DFT results

DD-RSH-CAM gives aluminum-site bismuth in magnesium aluminum oxide spinel a distance between Bi and its nearest neighbor O in the -2 charge state of 2.29 Å, a bismuth displacement from the lattice site in the -2 charge state of 0.01 Å, a distance between Bi and its nearest neighbor O in the -3 charge state of 2.40 Å, a bismuth displacement from the lattice site in the -3 charge state of 0.01 Å, a distance between Bi and its nearest neighbor O in the -4 charge state of 2.48 Å and a bismuth displacement from the lattice site in the -4 charge state of 0.03 Å.